At the HSE06 + spin-orbit coupling level, InP/In0.8125Al0.125Ga0.0625P, (001) orientation, at the in-plane lattice constant of InP shows a conduction band offset (In0.8125Al0.125Ga0.0625P relative to InP) of 0.172 eV, a valence band offset (InP relative to In0.8125Al0.125Ga0.0625P) of 0.002 eV, a calculated band gap of InP of 1.384 eV and a calculated band gap of In0.8125Al0.125Ga0.0625P of 1.558 eV.
According to r²SCAN+rVV10, cubic TaN(100) deposited on rhombohedral LiTaO3(11-20) has a shortest distance across the interface of 2.00 Å and an interfacial dipole energy of -0.42 eV.
According to dielectric-dependent PBE0, the a-Ga0.6Be0.4O0.79N0.34/GaN interface (remark: a learned potential made the glass) has a calculated electronic band gap of the insulating layer of 4.435 eV.
At the r²SCAN+rVV10 level, an Al(111)/RuO2(110) stack (remark: this method failed its lab check) shows an ideal work of separation of 3.30 J/m^2, a Wad (capped at 2γ_metal) of 2.06 J/m^2 and an angle of contact of 0 °.
At the r²SCAN+rVV10 with HSE06 band edges level, Pna21 ZnSiN2(010) on F-43m BAs(110) shows a valence band offset (ZnSiN2 relative to BAs) of -2.31 eV and a conduction band offset (ZnSiN2 relative to BAs) of 0.81 eV.
According to r²SCAN+rVV10, tetragonal Zr2Ni(110) deposited on cubic K2Pt(111) has a shortest distance across the interface of 2.59 Å and an interfacial dipole energy of 2.31 eV.
According to r2SCAN, crystalline HfZrN2 on amorphous HfO2 with 7 O/nm² between them (remark: a learned potential made the glass; this method failed its lab check) has an effective workfunction Φ_eff of 4.364 eV.
According to r²SCAN+rVV10 with HSE06 band edges, a CuAu(101)/YPO4(100) stack has an n-type barrier height of 3.70 eV.
According to r2SCAN, a PtBi2 contact on 3C-SiC(001) has an areal energy density of the interface of 0.92 J/m^2.
At the r²SCAN+rVV10 with HSE06 band edges level, a Pt3Sn(111)/SrO(001) stack shows an n-type barrier height of 2.14 eV.
At the r²SCAN+rVV10 level, orthorhombic LaScO3(100) deposited on α-Ta(110) (remark: an idealized interface; this method failed its lab check) shows a static (relaxed-ion) inverse interfacial capacitance of -0.5 m²/F and an EOT increase with ions allowed to relax of -0.2 Å.
According to r²SCAN+rVV10 with HSE06 band edges, P6/mmm LaZn5(10-10) on I-42d CuAlTe2(001) (remark: this method failed a lab check: a barrier's change between two metals on one substrate) has an n-type barrier height of 1.49 eV and a p-type barrier height of 0.62 eV.
According to r²SCAN+rVV10, fcc Co(100) deposited on rhombohedral MgCN2(01-12) has a shortest distance across the interface of 2.06 Å and an interfacial dipole energy of 1.00 eV.
According to r2SCAN, a HfNi2Ga contact on Si(001) has an areal energy density of the interface of 0.35 J/m^2.
According to HSE06 + spin-orbit coupling, AlxGa1−xP (x = 0.875)/Al0.5Ga0.5As0.0625P0.9375, (001) orientation, at the in-plane lattice constant of GaP has a conduction band offset (Al0.5Ga0.5As0.0625P0.9375 relative to Al0.875Ga0.125P) of 0.226 eV, a valence band offset (Al0.875Ga0.125P relative to Al0.5Ga0.5As0.0625P0.9375) of -0.280 eV, a calculated band gap of Al0.875Ga0.125P of 2.203 eV and a calculated band gap of Al0.5Ga0.5As0.0625P0.9375 of 2.148 eV.
At the r²SCAN+rVV10 level, B2 PrCd(100) deposited on layered perovskite Ca3Ti2O7(100) (remark: this method failed a lab check: work of separation) shows an ideal work of separation of 1.91 J/m^2.
According to r²SCAN+rVV10, Ni(001) on PdCoO2(01−12) (delafossite structure) has an ideal work of separation of 2.96 J/m^2, a Wad (capped at 2γ_metal) of 2.96 J/m^2, an angle of contact of 89 ° and an interlayer distance at the interface of 1.57 Å.
At the r²SCAN+rVV10 level, Fm-3m Pd(100) on Fd-3m ZnAl2O4(110) shows a shortest distance across the interface of 2.07 Å and an interfacial dipole energy of -0.14 eV.
According to r²SCAN+rVV10 with HSE06 band edges, a cubic RbMnF3(100)/cubic CdS(100) heterostructure has a valence band offset (RbMnF3 relative to CdS) of 0.44 eV and a conduction band offset (RbMnF3 relative to CdS) of 3.81 eV.
At the r²SCAN+rVV10 level, tetragonal LaCuOS(001) deposited on tetragonal Ba2ZnN2(001) shows an ideal work of separation of 2.13 J/m^2, a shortest distance across the interface of 1.90 Å and an interfacial dipole energy of 2.63 eV.
According to r²SCAN+rVV10 with HSE06 band edges, Fd-3m HfW2(110) on Cmce BaSiN2(010) (remark: this method failed a lab check: a barrier's change between two metals on one substrate) has an n-type barrier height of 0.91 eV and a p-type barrier height of 3.23 eV.
According to dielectric-dependent PBE0, the a-La0.7Sc0.3O1.09N0.27/4H-SiC interface (remark: a learned potential made the glass) has a calculated electronic band gap of the insulating layer of 3.802 eV.
According to r2SCAN, fluorine in an interstitial site at the Si(111)/SiO2 interface, abrupt-interface model (0.49×10¹⁴ per cm²) (remark: another sort of site lies lower; an idealized interface; this method failed its lab check) has a segregation energy relative to bulk silicon of -1.30 eV.
At the r²SCAN with HSE06 band edges level, Fe3Si on CdZnTe2(001) (remark: this method failed a lab check: a barrier's change between two contacts on one III–V crystal; this method failed a lab check: a barrier's change between two nitrides or other such compounds on Si or Ge) shows an n-type barrier height of 0.50 eV and a p-type barrier height of 0.98 eV.